Computed values

interstitial B at the coincidence interface of Si-terminated NiSi2(111) with Ti-terminated TiN(111), one solute per 0.88 nm² of interface, lattice-matched at 7:12 surface cells with a 10.9° twist, mismatch strain of -2.8% and -2.8% taken up by TiN by RPBE (remark: the same calculation in r2SCAN missed its lab check; an idealized interface, with no sites tried inside the TiN; the conductor would break within itself first; a host atom has crossed to the other face) => change in ideal work of separation per segregant atom, Rice-Wang thermodynamic model, segregant on the TiN fracture surface (negative if embrittling) -0.45 eV